DFT results

Si(NH2)3-NH2 + H3PO4 reaction in water (Si–N bond breaking, silicon nitride cluster model), 2 additional explicit H₂O, etchant at 1 mol L⁻¹, associative reaction path / ωB97M-V/SMD//B3LYP-D4 (remark: this method missed its lab check) / ΔE_elec of the reactant complex vs. separated reactants: -85.8 kJ mol⁻¹ / electronic energy change from the isolated reactants to the first TS (silicon–oxygen bond formation and hydrogen transfer): -66.5 kJ mol⁻¹ / E_elec rel. to isolated reactants (INT, adduct): -169.5 kJ mol⁻¹ / electronic energy of TS2 (Si-N bond cleavage) relative to the separated reactants: -105.1 kJ mol⁻¹ / Eel(product complex) − Eel(separated reactants): -216.7 kJ mol⁻¹
SiF3-NHSiH3 + H2O reaction in aqueous solution (Si–N cleavage, silicon nitride cluster model), 1 extra explicit H2O, pure water, associative mechanism / ωB97M-V/SMD//B3LYP-D4 (remark: this method missed its lab check) / ΔE_elec of the reactant complex vs. separated reactants: -17.6 kJ mol⁻¹ / electronic energy of transition state 1 (silicon–oxygen bond formation) referenced to the infinitely separated reactants: -17.5 kJ mol⁻¹ / electronic energy change from the separated reactants to the first intermediate (adduct): -38.2 kJ mol⁻¹ / electronic energy of TS2 (2 H transfers) relative to the separated reactants: -2.8 kJ mol⁻¹ / ΔEel(separated reactants → adduct IM2): -73.9 kJ mol⁻¹ / Eel(product complex) − Eel(separated reactants): -102.2 kJ mol⁻¹
F⁻-induced Ge-Ge bond breaking in GeH2(GeH3)-GeH3 (a germanium cluster model) in water, 2 extra explicit H2O, [etchant] = 1 M, direct route, no adduct / ωB97M-V/SMD//B3LYP-D4 (remark: this method missed its lab check) / ΔE_elec of the reactant complex vs. separated reactants: -19.2 kJ mol⁻¹ / electronic energy of the first intermediate relative to the separated reactants (with the bond broken and a new group on the center): 69.3 kJ/mol / electronic energy of IM2 (bond cleaved, new group attached to the centre) with respect to the isolated reactants: 72.3 kJ mol⁻¹ / third-step (H transfer) transition-state electronic energy relative to the reactants at infinite separation: 101.6 kJ mol⁻¹ / Eel(product complex) − Eel(separated reactants): 11.4 kJ mol⁻¹
aqueous-phase hydrolysis of the Si-O linkage by water in the Si(OSiH3)(OH)2-OSiH3 cluster representing SiO2, neat H₂O, associative path, 6 added explicit H₂O / ωB97M-V/SMD//B3LYP-D4 (remark: this method missed its lab check) / ΔE_elec of the reactant complex vs. separated reactants: -55.3 kJ mol⁻¹ / electronic energy change from the isolated reactants to the first TS (silicon–oxygen bond formation and hydrogen transfer): 3.4 kJ mol⁻¹ / electronic energy change from the separated reactants to the first intermediate (adduct): -2.9 kJ mol⁻¹ / ΔE_elec of the H-transfer transition state TS2 vs. separated reactants: 7.5 kJ mol⁻¹ / ΔEel(separated reactants → adduct IM2): 3.6 kJ mol⁻¹ / electronic energy of the third transition state (Si–O bond breaking) with respect to the separated reactants: 5.3 kJ mol⁻¹
Si-O bond cleavage in the borosilicate glass cluster model Si(OH)3-OB(OH)2 by HF together with HCl in aqueous solution, associative mechanism, 3 additional explicit waters, preformed etchant complex at 1 mol/L / ωB97M-V/SMD//B3LYP-D4 (remark: this method missed its lab check) / ΔE_elec of the reactant complex vs. separated reactants: -52.7 kJ mol⁻¹ / electronic energy change from the isolated reactants to the first TS (silicon–fluorine bond formation and hydrogen transfer): -24.6 kJ mol⁻¹ / electronic energy change from the separated reactants to the first intermediate (adduct): -57.4 kJ mol⁻¹ / ΔE_elec of the H-transfer transition state TS2 vs. separated reactants: -48.8 kJ mol⁻¹ / ΔEel(separated reactants → adduct IM2): -61.8 kJ mol⁻¹ / electronic energy of the third transition state (Si–O bond breaking) with respect to the separated reactants: -58.6 kJ mol⁻¹
aqueous-phase Si–N bond cleavage of Si(SiH3)2(NH2)–NHSiH3 (Si-rich nitride cluster) by OH⁻ ion, 3 additional explicit H₂O, etchant at 1 mol L⁻¹, associative reaction path / ωB97M-V/SMD//B3LYP-D4 (remark: this method missed its lab check) / ΔE_elec of the reactant complex vs. separated reactants: -37.4 kJ mol⁻¹ / electronic energy of transition state 1 (silicon–oxygen bond formation) referenced to the infinitely separated reactants: -28.8 kJ mol⁻¹ / electronic energy change from the separated reactants to the first intermediate (adduct): -67.8 kJ mol⁻¹ / ΔE_elec of the H-transfer transition state TS2 vs. separated reactants: -33.6 kJ mol⁻¹ / ΔEel(separated reactants → adduct IM2): -62.2 kJ mol⁻¹ / electronic energy of the third transition state (formation of the Si–O bond) with respect to the isolated reactants: -21.8 kJ mol⁻¹
aqueous cleavage of the Si-B bond of SiF3-BH3⁻ (a cluster model of boron-doped silicon) by F⁻, 3 additional explicit H₂O, etchant at 1 mol L⁻¹, associative reaction path / ωB97M-V/SMD//B3LYP-D4 (remark: this method missed its lab check; continuum solvation is poor at so high a charge) / ΔE_elec of the reactant complex vs. separated reactants: -19.1 kJ mol⁻¹ / electronic energy change from the isolated reactants to the first TS (silicon–oxygen bond formation and hydrogen transfer): 35.7 kJ mol⁻¹ / electronic energy change from the separated reactants to the first intermediate (adduct): 17.2 kJ mol⁻¹ / ΔE_elec of the H-transfer transition state TS2 vs. separated reactants: 72.9 kJ mol⁻¹ / ΔEel(separated reactants → adduct IM2): -51.2 kJ mol⁻¹ / electronic energy of the third transition state relative to the separated reactants (Si-F forms and Si-B breaks): 2.1 kJ/mol
oxidation of the Ge–Si bond in Ge(SiH3)3-SiH3 (a cluster model of SiGe) by aqueous H2O2 in the presence of F⁻, stepwise oxidation mechanism, with 3 additional explicit waters, etchant as a preformed complex at 1 M / ωB97M-V/SMD//B3LYP-D4 (remark: this method missed its lab check) / ΔE_elec of the reactant complex vs. separated reactants: -22.0 kJ mol⁻¹ / electronic energy of transition state 1 (silicon–fluorine bond formation) referenced to the infinitely separated reactants: 2.8 kJ mol⁻¹ / electronic energy of the intermediate relative to separated reactants, bond intact: -25.0 kJ mol⁻¹ / electronic energy of the second transition state relative to the separated reactants (Ge-O forms, Si-O forms, Ge-Si breaks and O-O breaks): 45.3 kJ/mol / Eel(product complex) − Eel(separated reactants): -425.9 kJ mol⁻¹
the aqueous cleavage of the Si-Si bond of Si(SiH3)(OH)2-SiH3 (a cluster model of silicon) by HF, no further explicit waters, etchant at 1 mol/L, direct path with no adduct / ωB97M-V/SMD//B3LYP-D4 (remark: this method missed its lab check) / ΔE_elec of the reactant complex vs. separated reactants: -29.0 kJ mol⁻¹ / electronic energy of the transition state relative to the separated reactants (Si-F forms, Si-Si breaks and H transfer): 123.0 kJ/mol / Eel(product complex) − Eel(separated reactants): -168.1 kJ mol⁻¹
cleavage of the Si–O bond by HF in water for the Si(OH)2F-OSi(OH)3 cluster model of SiO2, 2 additional explicit H₂O, etchant at 1 mol L⁻¹, associative reaction path / ωB97M-V/SMD//B3LYP-D4 (remark: this method missed its lab check) / ΔE_elec of the reactant complex vs. separated reactants: -52.5 kJ mol⁻¹ / electronic energy change from the isolated reactants to the first TS (silicon–fluorine bond formation and hydrogen transfer): -26.8 kJ mol⁻¹ / electronic energy change from the separated reactants to the first intermediate (adduct): -51.9 kJ mol⁻¹ / ΔE_elec of the H-transfer transition state TS2 vs. separated reactants: -30.3 kJ mol⁻¹ / ΔEel(separated reactants → adduct IM2): -38.1 kJ mol⁻¹ / electronic energy of the third transition state (Si–O bond breaking) with respect to the separated reactants: -33.5 kJ mol⁻¹
oxidative attack of H2O2 on the Al–Sb bond of the AlCl2(H2O)–SbH2 cluster model of AlSb in water, 3 extra explicit H2O, [etchant] = 1 M, multistep oxidation pathway / ωB97M-V/SMD//B3LYP-D4 (remark: this method missed its lab check; includes the metal's uptake of water; the metal may hold too few waters) / ΔE_elec of the reactant complex vs. separated reactants: -57.9 kJ mol⁻¹ / electronic energy of transition state 1 (aluminum–oxygen bond formation) referenced to the infinitely separated reactants: -44.7 kJ mol⁻¹ / electronic energy of the intermediate (bond intact, new non-water ligand on the metal) relative to separated reactants: -52.5 kJ mol⁻¹ / electronic energy of the second transition state relative to the separated reactants, Sb-O forms, Al-Sb breaks, O-O breaks and H transfer: -13.1 kJ mol⁻¹ / Eel(product complex) − Eel(separated reactants): -493.9 kJ mol⁻¹
aqueous reaction Si(NHSiH3)(OH)2-NHSiH3 + H2F3⁻ (Si–N scission, SiN_x cluster model), 3 additional explicit H₂O, etchant at 1 mol L⁻¹, associative reaction path / ωB97M-V/SMD//B3LYP-D4 (remark: this method missed its lab check) / ΔE_elec of the reactant complex vs. separated reactants: -57.0 kJ mol⁻¹ / electronic energy change from the isolated reactants to the first TS (silicon–fluorine bond formation and hydrogen transfer): -26.0 kJ mol⁻¹ / E_elec rel. to isolated reactants (INT, adduct): -92.7 kJ mol⁻¹ / electronic energy of TS2 (Si-N bond cleavage) relative to the separated reactants: -71.3 kJ mol⁻¹ / Eel(product complex) − Eel(separated reactants): -143.3 kJ mol⁻¹
low-k OSG Si-O scission by 2 HF (aqueous, cluster model Si(OSiH3)(CH3)2-OSiH3), direct mechanism with no adduct intermediate, 3 additional explicit waters, preformed etchant complex at 1 mol/L / ωB97M-V/SMD//B3LYP-D4 (remark: this method missed its lab check) / ΔE_elec of the reactant complex vs. separated reactants: -30.2 kJ mol⁻¹ / electronic energy of the transition state relative to the separated reactants, Si-F forms, Si-O breaks and 5 H transfers: 16.3 kJ mol⁻¹ / Eel(product complex) − Eel(separated reactants): -39.1 kJ mol⁻¹
the aqueous cleavage of the Mo-O bond of MoO2(OH)-OMoO2OH (a cluster model of MoO3) by oxalic acid, 3 further explicit waters, etchant at 1 mol/L, a path on which the metal first binds the new group / ωB97M-V/SMD//B3LYP-D4 (remark: this method missed its lab check; includes the metal's uptake of water; the metal may hold too few waters; forms with a further bridge, which can be much lower, were left out) / ΔE_elec of the reactant complex vs. separated reactants: -66.2 kJ mol⁻¹ / electronic energy of transition state 1 (molybdenum–oxygen bond formation) referenced to the infinitely separated reactants: -59.2 kJ mol⁻¹ / ΔEel(INT1, bond intact, new non-aqua ligand on the metal) vs. separated reactants: -88.7 kJ mol⁻¹ / electronic energy of the second intermediate (bond intact, new non-water ligand on the metal) relative to separated reactants: -121.9 kJ mol⁻¹ / electronic energy of the third transition state (Mo–O bond breaking) with respect to the separated reactants: -85.6 kJ mol⁻¹ / Eel(product complex) − Eel(separated reactants): -87.4 kJ mol⁻¹
aqueous-phase hydrolysis of the Si-O linkage by H3O⁺ in the Si(OH)2F-OSi(OH)3 cluster representing SiO2, no extra explicit waters, [etchant] = 1 mol/L, by an associative mechanism / ωB97M-V/SMD//B3LYP-D4 (remark: this method missed its lab check; with so few waters the separated reactants lie too high, so the etchant seems too reactive) / ΔE_elec of the reactant complex vs. separated reactants: -51.5 kJ mol⁻¹ / electronic energy change from the isolated reactants to the first TS (silicon–oxygen bond formation and hydrogen transfer): 41.1 kJ mol⁻¹ / E_elec rel. to isolated reactants (INT, adduct): 8.0 kJ mol⁻¹ / ΔE(TS2, Si–O cleavage + H transfer) vs. separated reactants: 26.6 kJ mol⁻¹ / Eel(product complex) − Eel(separated reactants): 5.4 kJ mol⁻¹